First-principles data

According to ωB97M-V/SMD//B3LYP-D4 with no outer waters, the [Ti(C₅H₈NO₂)(OH)₃(H₂O)] species in an aqueous medium (distorted octahedral, singlet, ligand bound by 1 amine N and 1 carboxyl O; ligand, in any protonation state: L-prolinate) has a q_IAO(Ti) of 1.46 e, an intrinsic atomic orbital charge on the L-prolinate ligand of -0.44 e, a mean partial charge per coordinated hydroxide in the intrinsic atomic orbital basis of -0.39 e, an IAO charge on the water ligand of 0.13 e and an intrinsic atomic orbital (IAO) charge of the most positive hydrogen of 0.431 e.
At the ωB97M-V/SMD//B3LYP-D4 with no outer waters level, aqueous [TiOF2(OH)2]²⁻ (distorted square pyramidal, singlet) shows a q_IAO(Ti) of 1.45 e, a mean IAO partial charge on the F ligands of -0.67 e, a mean partial charge per coordinated hydroxide in the intrinsic atomic orbital basis of -0.61 e, an intrinsic atomic orbital (IAO) partial charge of the oxo ligand of -0.90 e and an intrinsic atomic orbital (IAO) charge of the most positive hydrogen of 0.372 e.
At the ωB97M-V/SMD//B3LYP-D4 with no outer waters level, the [Ti(H₂PO₂)(OH)₃(H₂O)₂] species in an aqueous medium (distorted octahedral, singlet, ligand bound by 1 O; ligand, in any protonation state: hypophosphite) shows a q_IAO(Ti) of 1.48 e, an intrinsic atomic orbital (IAO) charge of the H₂PO₂ ligand of -0.58 e, a mean partial charge per coordinated hydroxide in the intrinsic atomic orbital basis of -0.38 e, an IAO charge per coordinated H2O (avg.) of 0.11 e and an intrinsic atomic orbital (IAO) charge of the most positive hydrogen of 0.433 e.
According to ωB97M-V/SMD//B3LYP-D4 with no outer waters, aqueous [TiOCl2(OH)(H2O)2]⁻ (distorted octahedral, singlet) has a q_IAO(Ti) of 1.21 e, a mean IAO partial charge on the Cl ligands of -0.62 e, an intrinsic atomic orbital (IAO) partial charge of the oxo ligand of -0.70 e, an IAO charge per coordinated H2O (avg.) of 0.10 e, a hydroxo ligand charge q(OH) from IAO population analysis of -0.46 e and an intrinsic atomic orbital (IAO) charge of the most positive hydrogen of 0.426 e.
At the ωB97M-V/SMD//B3LYP-D4 with no outer waters level, aqueous [TiF7]³⁻ (pentagonal bipyramidal, singlet) shows a q_IAO(Ti) of 1.68 e and a mean IAO partial charge on the F ligands of -0.67 e.
At the ωB97M-V/SMD//B3LYP-D4 with no outer waters level, the [TiCl₃(OH)(H₂O)₂] species in an aqueous medium (distorted coordination octahedron, total spin 0) shows a q_IAO(Ti) of 1.21 e, a mean IAO partial charge on the Cl ligands of -0.45 e, an IAO charge per coordinated H2O (avg.) of 0.17 e, a hydroxo ligand charge q(OH) from IAO population analysis of -0.21 e and an intrinsic atomic orbital (IAO) charge of the most positive hydrogen of 0.436 e.
At the ωB97M-V/SMD//B3LYP-D4 with no outer waters level, the [Ti(CH₃O₃S)(OH)₃(H₂O)₂] species in an aqueous medium (distorted octahedral, singlet, ligand bound by 1 sulfuryl O; ligand, in any protonation state: methanesulfonate) shows a q_IAO(Ti) of 1.48 e, an intrinsic atomic orbital charge on the methanesulfonate ligand of -0.68 e, a mean partial charge per coordinated hydroxide in the intrinsic atomic orbital basis of -0.36 e, an IAO charge per coordinated H2O (avg.) of 0.13 e and an intrinsic atomic orbital (IAO) charge of the most positive hydrogen of 0.436 e.
According to ωB97M-V/SMD//B3LYP-D4 with no outer waters, [TiF₂(H₂O)₄]⁺ in aqueous solution (oct., spin mult. 2) has a q_IAO(Ti) of 1.47 e, a mean IAO partial charge on the F ligands of -0.59 e, an IAO charge per coordinated H2O (avg.) of 0.18 e, an intrinsic atomic orbital (IAO) charge of the most positive hydrogen of 0.443 e and a spin population on Ti of 1.00.